Calculated properties

We ran DFT-PBEsol on wurtzite GaN with Mg on 16.7% of the cation sites and Hf on 16.7% of the cation sites ((0001) film at 0% biaxial strain, one quasi-random Ga32Mg8Hf8N48 cell) (remark: the same calculation in r2SCAN+rVV10 missed its lab check) and found that its optical permittivity perpendicular to c is 6.08 and its optical permittivity along c is 6.32. When cation-deficient wurtzite ZnO with 2.08% of cation sites vacant to compensate Ge on 2.08% of cation sites (zero external stress, random alloy modelled by one Zn46GeO48 SQS) is calculated with DFT (LDA) (remark: the same calculation in r2SCAN+rVV10 missed its lab check), the optical permittivity perpendicular to c is 5.02 and the optical permittivity along c is 5.10. When wurtzite GaN alloyed with Lu at 33.3% of the cation sites ((0001) growth plane, +2% biaxial strain, disorder represented by a single quasi-random Ga32Lu16N48 supercell) is calculated with DFT-r2SCAN (remark: the same calculation in r2SCAN+rVV10 missed its lab check), the optical permittivity perpendicular to c is 5.89 and the optical permittivity along c is 6.00. When wurtzite ZnO alloyed with Cd at 8.33% of the cation sites ((0001) growth plane, +2% biaxial strain, disorder represented by a single quasi-random Zn44Cd4O48 supercell) is calculated with r2SCAN+rVV10 (remark: this method missed its lab check), the optical permittivity perpendicular to c is 4.63 and the optical permittivity along c is 4.58.